Relaxed structures from a DFT study of N on O's site in amorphous In-Ga-Zn oxide (In:Ga:Zn = 2:3:1)

They can include metastable forms and reference structures, such as a clean host or a free molecule. Learned potentials proposed many of the starting structures, and made any amorphous part.

A periodic cell (Ga36In24NO101Zn12, charge +1), relaxed in r2SCAN:
174
Lattice="12.983 0 0 0 12.983 0 0 0 12.983" pbc="T T T"
O 10.437 5.575 0.014
O 2.911 11.709 -0.001
Ga 8.975 4.409 0.109
In 2.225 9.709 0.103
Ga 4.757 12.309 0.062
O 0.205 4.282 0.17
Ga 9.989 9.224 0.344
O 6.508 12.191 0.536
O 5.173 9.678 0.613
O 11.006 10.805 0.572
In 7.539 1.007 0.784
Ga 6.31 6.283 0.845
Ga 5.011 3.365 0.895
Ga 11.972 5.381 1.012
Zn 7 10.371 1.003
O 0.271 12.6 1.02
Zn 1.901 3.533 1.133
O 12.718 7.109 1.117
O 4.208 0.595 1.324
O 11.686 2.33 1.413
O 8.757 3.102 1.389
In 2.2 0.003 1.552
O 5.913 4.78 1.818
O 9.29 0.272 1.859
In 1.995 6.942 1.936
O 10.198 8.367 1.936
O 6.479 7.67 1.991
O 2.775 9.097 2.001
Ga 10.093 1.948 2.1
Ga 4.732 8.559 2.097
O 0.122 9.848 2.229
Zn 12.046 11.558 2.224
O 1.658 1.894 2.268
O 4.237 2.975 2.517
O 1.739 4.942 2.506
Ga 12.153 8.256 2.556
O 6.787 1.676 2.7
Ga 12.821 1.775 2.728
O 11.648 5.275 2.838
Ga 5.036 1.194 2.883
O 3.9 6.893 2.922
O 7.838 10.572 2.86
Ga 9.079 12 3.173
O 2.404 11.776 3.323
In 7.772 3.441 3.368
Ga 1.565 10.06 3.429
O 12.148 0.221 3.458
O 8.459 5.43 3.529
O 0.685 7.523 3.495
Ga 9.483 9.174 3.491
Ga 0.277 4.748 3.631
In 4.589 4.836 3.553
Zn 7.149 6.868 3.63
O 10.424 10.791 3.558
O 5.338 12.195 3.676
O 9.687 2.44 3.831
O 5.192 9.293 3.752
Ga 6.324 10.707 3.978
O 0.177 3.006 4.098
Zn 2.225 2.395 4.225
In 10.253 6.184 4.182
O 11.082 8.186 4.237
O 3.975 1.189 4.454
Ga 3.7 12.296 4.549
O 8.336 8.172 4.559
O 8.592 12.823 4.744
O 6.224 3.801 4.803
O 0.303 10.771 4.808
O 5.652 6.326 4.877
O 2.353 9.104 4.879
In 4.13 7.905 4.962
O 3.399 3.87 5.07
Ga 9.745 1.231 5.212
O 0.578 5.548 5.271
Ga 1.091 7.427 5.281
Zn 11.682 9.801 5.402
In 12.965 12.825 5.37
O 1.487 1.229 5.69
O 6.946 10.62 5.723
O 10.882 5.19 5.843
In 5.159 2.275 5.95
O 11.102 0.437 6.149
O 2.672 6.812 6.116
O 3.409 11.658 6.239
Ga 7.542 12.284 6.241
Ga 6.269 5.148 6.336
In 7.14 8.469 6.304
O 8.959 2.427 6.375
Ga 2.808 4.992 6.396
O 0.072 8.5 6.406
O 6.493 0.779 6.531
In 1.62 10.255 6.575
Ga 12.689 4.725 6.677
Ga 10.068 3.821 6.775
O 5.077 8.521 6.761
O 10.577 10.57 6.849
O 7.381 6.482 7.041
O 11.774 3.222 7.235
O 0.395 11.773 7.238
Ga 1.811 2.107 7.271
O 1.55 3.982 7.316
O 3.663 1.666 7.401
O 6.254 3.484 7.411
O 4.42 5.365 7.376
Ga 10.569 12.319 7.576
O 8.716 12.635 7.638
Ga 3.762 12.823 7.719
Ga 12.256 7.805 7.936
O 10.423 7.857 7.915
Zn 4.567 10.153 7.872
In 7.845 1.685 8.018
O 12.821 6.065 7.976
O 9.16 4.599 8.087
Zn 9.082 6.476 8.144
O 7.99 9.161 8.088
O 2.767 9.287 8.059
Ga 9.793 9.573 8.178
O 5.269 11.899 8.3
In 4.076 7.341 8.371
O 0.858 1.462 8.684
Ga 0.646 12.576 8.882
In 11.813 2.074 8.988
In 5.079 4.128 9.045
O 2.568 12.226 8.953
O 11.614 12.921 8.969
O 12.803 9.066 9.157
O 9.642 2.055 9.349
O 5.23 9.001 9.405
Ga 7.047 9.391 9.624
O 6.778 1.119 9.701
In 0.661 5.355 9.723
O 2.367 7.016 9.746
O 10.005 10.44 9.749
Zn 8.923 4.072 9.864
O 4.98 6.093 9.95
In 1.783 9.024 9.913
Ga 5.999 12.462 9.909
O 12.472 3.685 10.191
O 6.91 4.133 10.204
O 4.353 2.661 10.329
O 9.141 6.195 10.258
O 7.161 11.087 10.359
O 2.324 4.511 10.561
O 0.698 11.828 10.624
In 7.007 6.163 10.83
In 11.816 9.961 10.797
Zn 2.855 11.845 10.839
O 12.343 6.479 10.915
Zn 6.227 2.399 11.02
O 7.122 8.234 11.056
Ga 9.753 1.698 11.186
O 3.295 9.705 11.243
O 4.691 12.55 11.211
Ga 2.87 2.933 11.339
Ga 10.549 6.608 11.371
In 8.963 11.463 11.422
O 11.615 1.574 11.501
In 3.393 6.017 11.526
O 9.324 3.411 11.631
In 5.162 8.815 11.658
O 0.642 9.29 11.795
Ga 12.825 3.006 11.867
O 10.734 8.374 11.893
O 8.643 0.512 11.967
O 1.447 2.015 12.046
In 12.61 12.824 12.109
N 11.018 11.4 12.2
Zn 0.293 7.44 12.268
O 5.088 6.832 12.533
O 7.66 5.646 12.784
O 2.232 7.211 12.835
O 8.435 9.993 12.838
O 6.186 2.384 12.902
O 3.513 3.934 12.895

A periodic cell (Ga36In24NO101Zn12, charge +1), relaxed in HSE06:
174
Lattice="12.983 0 0 0 12.983 0 0 0 12.983" pbc="T T T"
O 10.432 5.565 0.022
O 2.925 11.709 0.001
Ga 4.742 12.361 0.043
Ga 8.97 4.406 0.115
In 2.264 9.708 0.09
O 0.189 4.252 0.174
Ga 9.976 9.237 0.352
O 6.484 12.204 0.508
O 5.176 9.637 0.614
O 11.002 10.81 0.551
In 7.534 0.996 0.774
Ga 6.298 6.271 0.848
Ga 5.013 3.35 0.897
Ga 11.974 5.369 1.006
Zn 6.983 10.391 0.992
O 0.281 12.589 0.988
Zn 1.906 3.531 1.13
O 12.704 7.099 1.12
O 4.19 0.602 1.333
O 8.756 3.111 1.402
O 11.665 2.317 1.452
In 2.191 12.973 1.553
O 5.906 4.769 1.813
O 9.265 0.275 1.88
In 1.997 6.948 1.942
O 10.192 8.381 1.937
O 6.471 7.642 1.999
O 2.763 9.1 1.99
Ga 10.073 1.944 2.123
Ga 4.735 8.541 2.103
Zn 12.056 11.562 2.21
O 1.654 1.881 2.256
O 0.098 9.846 2.253
O 4.236 2.978 2.519
O 1.724 4.954 2.489
Ga 12.143 8.25 2.551
O 6.776 1.683 2.673
Ga 12.827 1.772 2.736
O 11.656 5.255 2.83
O 7.795 10.598 2.85
Ga 5.034 1.196 2.883
O 3.898 6.891 2.913
Ga 9.051 11.988 3.179
O 2.396 11.777 3.321
In 7.764 3.442 3.357
Ga 1.559 10.055 3.426
O 12.183 0.206 3.451
O 8.47 5.425 3.55
O 0.685 7.536 3.483
Ga 9.485 9.152 3.505
Ga 0.284 4.743 3.627
In 4.599 4.828 3.552
Zn 7.162 6.868 3.641
O 10.387 10.777 3.567
O 5.321 12.19 3.679
O 5.182 9.281 3.753
O 9.655 2.433 3.85
Ga 6.303 10.702 3.982
O 0.201 3.005 4.092
Zn 2.244 2.395 4.216
In 10.281 6.13 4.178
O 11.063 8.146 4.23
O 4.002 1.196 4.466
Ga 3.689 12.306 4.545
O 8.289 8.22 4.561
O 8.584 12.822 4.749
O 6.236 3.79 4.785
O 0.304 10.764 4.817
O 5.636 6.312 4.87
O 2.352 9.11 4.875
In 4.122 7.901 4.96
O 3.412 3.889 5.064
Ga 9.733 1.224 5.225
O 0.514 5.568 5.257
Ga 1.075 7.423 5.265
Zn 11.689 9.783 5.402
In 12.976 12.813 5.361
O 1.492 1.213 5.669
O 6.921 10.633 5.729
O 10.865 5.176 5.859
In 5.189 2.276 5.961
O 2.658 6.795 6.044
O 11.106 0.413 6.119
O 3.405 11.661 6.231
Ga 7.54 12.284 6.238
Ga 6.271 5.168 6.316
In 7.13 8.487 6.315
O 8.986 2.399 6.429
Ga 2.825 4.999 6.396
O 0.072 8.49 6.408
O 6.53 0.799 6.562
In 1.625 10.254 6.564
Ga 12.694 4.724 6.683
Ga 10.069 3.815 6.804
O 5.07 8.515 6.756
O 10.594 10.551 6.861
O 7.387 6.497 7.014
Ga 1.818 2.104 7.24
O 0.405 11.766 7.23
O 11.777 3.229 7.251
O 1.551 3.974 7.266
O 3.666 1.659 7.374
O 6.209 3.551 7.379
O 4.382 5.423 7.408
Ga 10.599 12.303 7.554
O 8.741 12.6 7.627
Ga 3.757 12.825 7.708
Ga 12.265 7.798 7.94
O 10.435 7.853 7.935
Zn 4.558 10.16 7.864
O 12.836 6.059 7.993
In 7.913 1.606 8.058
O 9.171 4.604 8.109
Zn 9.079 6.478 8.14
O 7.995 9.157 8.093
O 2.757 9.295 8.058
Ga 9.798 9.565 8.186
O 5.262 11.91 8.299
In 4.091 7.366 8.397
O 0.862 1.463 8.648
O 2.57 12.232 8.94
Ga 0.657 12.582 8.866
O 11.627 12.929 8.943
In 11.829 2.068 8.98
In 5.1 4.183 9.035
O 12.809 9.039 9.182
O 9.665 2.044 9.372
O 5.236 9.019 9.399
Ga 7.047 9.407 9.623
O 6.789 1.118 9.71
In 0.63 5.356 9.753
O 2.394 7.045 9.758
O 10.013 10.422 9.759
Zn 8.917 4.077 9.881
In 1.792 9.034 9.914
Ga 5.992 12.467 9.906
O 4.998 6.12 9.963
O 12.479 3.664 10.193
O 6.908 4.157 10.204
O 4.35 2.728 10.299
O 9.136 6.201 10.278
O 7.173 11.104 10.345
O 2.294 4.556 10.599
O 0.719 11.862 10.616
In 7.014 6.173 10.85
In 11.805 9.915 10.809
Zn 2.84 11.884 10.837
O 12.337 6.475 10.948
Zn 6.208 2.424 11.004
O 7.107 8.242 11.046
Ga 9.777 1.7 11.207
O 3.312 9.693 11.241
O 4.678 12.586 11.195
Ga 2.882 2.973 11.332
Ga 10.541 6.604 11.393
In 8.975 11.459 11.416
O 11.632 1.559 11.523
In 3.391 6.049 11.519
O 9.317 3.401 11.644
In 5.167 8.803 11.662
O 0.663 9.302 11.795
Ga 12.849 2.983 11.862
O 10.723 8.368 11.913
O 8.679 0.498 11.982
O 1.478 2.028 12.016
In 12.595 12.789 12.095
N 11.024 11.368 12.19
Zn 0.301 7.457 12.286
O 5.088 6.827 12.529
O 7.653 5.641 12.792
O 2.236 7.21 12.849
O 8.433 10.013 12.837
O 6.176 2.364 12.893
O 3.525 3.926 12.897
